| crystal | symmetry | case | theory | remark | result | experimental value |
|---|---|---|---|---|---|---|
| η-Sn$_{4}$Au (001) | Ccce | slab thickness = 13.0 Å | optB88-vdW | doubtful | density of states within about 0.2 eV of the Fermi level 0.542 states/eV per atom | - |
| cubic Ca$_{2}$Si (dicalcium silicide) | Fm$\bar{3}$m | (111) surface, slab thickness = 8.3 Å | GGA-PBEsol | - | electron affinity 2.08 eV | - |
| monoclinic WTaS$_{4}$ | Cm | 2D sheet, 1-layer | PBE+D3(BJ) | - | cleavage energy 0.57 J/m² | - |
| orthorhombic Sc$_{2}$YN$_{3}$ (010) | Immm | slab thickness = 7.0 Å | GGA-PBE | - | ionization energy 3.34 eV | - |
| TiSiC2 | P63mc | (11-20) surface, 6.4 Å film | GGA-PBEsol | - | electron affinity 3.66 eV | - |
| trigonal AlInScN$_{3}$ | P3m1 | - | LDA | - | lattice constant a 3.099 Å; lattice constant c 7.552 Å | - |
| alpha-titanium trichloride | R$\bar{3}$ | 2D sheet, 1-layer | PBE+D3(BJ) | - | formation energy -1.64 eV per atom | - |
| PtFe$_{3}$ | - | (111)-oriented film, thickness ≈ 11 Å, Ru substituted for the outermost Fe | revPBE | - | work function 5.02 eV | - |
| B2 RuAl (110) | - | slab thickness = 6.3 Å | LDA | - | mean distance to the nearest neighbour 2.541 Å; distance between the film's outermost nuclei 4.166 Å; shortest distance between two atoms 2.527 Å | - |
| orthorhombic Zn$_{3}$S$_{2}$Se (100) | Imm2 | slab thickness = 9.6 Å | GGA-PBEsol | - | mean distance to the nearest neighbour 2.301 Å; distance between the film's outermost nuclei 8.221 Å; shortest distance between two atoms 2.245 Å | - |
| InGaAl2N4 | Pm | C substituting for N (next to 3 Al and 1 Ga), 12.5% C | HSEsol | - | theoretical gap between filled and empty levels 0.000 eV; net spin moment of the cell 1 μB; largest spin moment on one atom 0.327 μB | - |
| Sr3CaZn2N4 | Amm2 | - | PW91 | doubtful: it includes the strain energy of another functional's geometry | formation energy -0.60 eV per atom | - |
| Pd$_{2}$Hf | - | (110)-oriented film, thickness ≈ 10 Å, Zn substituted for the outermost Pd | GGA-PBE | - | density of states within about 0.2 eV of the Fermi level 0.359 states/eV per atom | - |
| trigonal GeSSe | P3m1 | 2D sheet, number of layers: 2 | PBE+D3(BJ) | - | cleavage energy 0.38 J/m² | - |
| SnSiO4 | Cmmm | neutral Sn vacancy, under +1.5% of biaxial strain in the (001) plane ({001} on the underlying tetragonal axes), 24-atom cell | GGA-PBEsol | - | mean outward shift of the defect site's first shell of neighbours 0.122 Å; largest shift of a host atom 0.360 Å | - |
| tetragonal AlRhRu | I4mm | $\mathrm{Rh_{Ru}}^{×}$ center, 27-atom supercell, referenced to the pure elements | PET-MAD-S 1.6 (machine-learned potential) | - | formation energy -0.64 eV | - |
| monoclinic GeSi$_{2}$N$_{4}$ | Pm | $\mathrm{Ce_{Si}}$ center (site 1 of 4), substituted fraction x = 1/12 | PET-OMat-S (machine-learned potential) | - | substitution energy 1.56 eV | - |
| greenockite (cadmium sulfide) | - | $\mathrm{V_{S}}^{×}$ center, 36 atoms/cell | HSE06@PBE | - | theoretical widest gap near the Fermi level 2.639 eV; theoretical gap between filled and empty levels 2.639 eV | undoped CdS (P63mc): band gap = 2.5 eV (298 K) |
| rhombohedral ZnCdS$_{2}$ (11$\bar{2}$0) | R3m | slab thickness = 5.9 Å | GGA-PBEsol | - | ionization energy 5.93 eV | - |
| trigonal Ga$_{4}$TeSe$_{2}$S | P3m1 | $\mathrm{Te_{Ga}}^{×}$ center (site 2 of 4), 32-atom supercell, referenced to the pure elements | PBE+D3(BJ) | doubtful | formation energy 2.44 eV | - |
| Mo2P2O | R-3m | (0001) surface, 12.4 Å film | r²SCAN | doubtful: it includes the strain energy of another functional's geometry | surface energy 0.67 J/m² | - |
| orthorhombic Ti$_{2}$ZrHfO$_{8}$ | Imm2 | $\mathrm{Nb_{Ti}}$ center (site 1 of 2), substituted fraction x = 1/6 | r2SCAN+rVV10 | - | net spin moment of the cell 1 μB; largest spin moment on one atom 0.261 μB | - |
| BaCdSbF | P4/nmm | (100) surface, 7.0 Å film | rev-vdW-DF2 | - | ionization energy 3.42 eV | - |
| monoclinic Ga$_{3}$In$_{2}$As$_{5}$ (010) | Cm | slab thickness = 6.2 Å | GGA-PBEsol | - | electron affinity 4.74 eV | - |
| FeOCl-type titanium nitride bromide | - | - | LDA | - | theoretical smallest direct gap 0.493 eV | - |
| NbVO5 | Cm | (010) surface, 5.5 Å film | r2SCAN+D3(BJ)-ATM | - | electron affinity 4.74 eV | - |
| trigonal ZnCdMgTe$_{3}$ | P3m1 | - | GLLB-SC | - | electron effective mass 0.12 electron masses | - |
| CaTlScN2 | R3m | - | GGA-PBEsol | - | theoretical smallest direct gap 2.002 eV | - |
| orthorhombic TiZrH$_{2}$ | Pmmm | $\mathrm{W_{Ti}}$ center, substituted fraction x = 1/8 | GGA-PBEsol | - | substitution energy 1.35 eV | - |
| tetragonal FeNi$_{3}$ | P4/mmm | $\mathrm{Ga_{Fe}}$ center, 12.5% Ga-doped, under +2.4% (001) epitaxial strain | GGA-PBEsol | - | density of states within about 0.4 eV of the Fermi level 0.866 states/eV per atom; spin polarisation near the Fermi level -53.43 %; net spin moment of the cell 33.6 μB; largest spin moment on one atom 2.849 μB | - |
| Hf2ZrTiO8 | C222 | - | r²SCAN | doubtful | hole mass (harmonic mean over directions) 2.494 m_e | - |
| MoSeTe | Cm | sheet, 2 layers | vdW-DF-C09 | doubtful | ionization energy 4.99 eV | - |